Computed values

When NaAcN2H2 [C2/m] is calculated with PBE0, the mean atomic volume is 14 Å3/atom.